DFT results

formula  symmetry  case  functional  remark  eigenvalue of A(²⁹Si) closest to zero [MHz]  median-magnitude eigenvalue of A(²⁹Si) [MHz]  ²⁹Si HF tensor principal value Aii (largest in magnitude) [MHz]
3C-SiC  F-43m  P on Si's site next to a vacancy of Si, 3C polytype, charge 0, spin 3/2, about Cs symmetry, nucleus: Si with 4 C at 1.83 to 1.92 Å, 4.91 Å from the atom with the most spin, mean of 2 alike  HSE  the isotropic part lacks core polarization  9.73  10.1  10.5
diamond cubic Si  Fd-3m  Au on Si's site next to S on Si's site, charge 0, spin 1/2, about Cs symmetry, nucleus: Si with 4 Si at 2.36 to 2.37 Å, 5.91 Å from the atom with the most spin, mean of 2 alike  HSE  the isotropic part lacks core polarization  -27.3  -28.2  -41.1
β-Si3N4  -  phosphorus–titanium defect pair (P_{Si}–Ti_{Si}), charge -2, spin 1/2, about C1 symmetry, nucleus: Si with 4 N at 1.69 to 1.76 Å, 3.02 Å from the atom with the most spin  HSE  the isotropic part lacks core polarization  -14.6  -15.6  -17.2
HfSiO4  I41/amd, #141  silicon–titanium defect pair (Si_{Hf}–Ti_{Hf}), charge +1, spin 1/2, about C1 symmetry, nucleus: Si with 4 O at 1.56 to 1.68 Å, 1.68 Å from the atom with the most spin  HSE  the isotropic part lacks core polarization  25.5  27.4  28.3